Calculated properties

RPBE ΔSCF on r²SCAN+rVV10 geometries run on 0.25 ML O(fcc)/Ir(111)-(2×2), P atom (in Cl2P; bonded to 2 Cl, and to O and Ir of the surface) of reacted PCl3 (split into Cl2P (on Ir and O) and Cl (on Ir)), at a coverage of 0.98/nm² (remark: not checked against measurements; other products may be lower) finished: P 2p3/2 BE shift from P with 3 bonded Cl neighbors in PCl3 vapor (WF of the adsorbate-free surface added) = -2.36 eV
r²SCAN ΔSCF on r²SCAN+rVV10 geometries run on Si(100)-(2×1) with two H atoms per dimer, one at each end, P atom (in Cl2P; bonded to 2 Cl, and to Si of the surface) of reacted PCl3 (split into Cl2P (on Si) and Cl (on Si)), at a coverage of 0.85/nm² (remark: not checked against measurements; other products may be lower; less sure, as electrons probably drifted into a level that the hole pulls down) finished: P 2p3/2 binding energy shift relative to P bonded to 3 Cl in gas-phase PCl3 = -3.65 eV, screening term in ΔEB(P 2p3/2) relative to P bound to 3 Cl in PCl3(g) = -2.21 eV